ordered Mg0.25Hg0.75Se (#221) by r2SCAN meta-GGA (remark: doubtful: the cell and its end members may not have kept one structure) -> energy relative to the composition-weighted average of MgSe and HgSe in their Fm-3m forms 24.99 meV/atom